Simulation summary

| Compound | Space group | Case | Theory | Remark | Result | lab value |
|---|---|---|---|---|---|---|
| SnO₂(0001) surface | P3₂21 | slab thickness = 8.5 Å | optB88-vdW | - | electron affinity 5.8 eV | SnO2 (P42/mnm): electron affinity = 4.8 eV |
| CuAuSn | - | (001) film, about 13 Å thick, with In for the outermost Sn | AM05 | doubtful | density of states within about 0.2 eV of the Fermi level 0.414 states/eV per atom | - |